Q: What does WC give for Pb3CdS2Te2 (P4/mmm) (remark: doubtful)?
A: The density of states N(E) averaged over approximately EF ± 0.2 eV is 0.115 states/eV per atom.

Task: estimate the r2SCAN meta-GGA result for YRe2SiC (Cmcm) (under uniaxial strain of +1.5% in the [100] direction).
Answer: density of states N(E) averaged over approximately EF ± 0.2 eV 0.407 states/eV per atom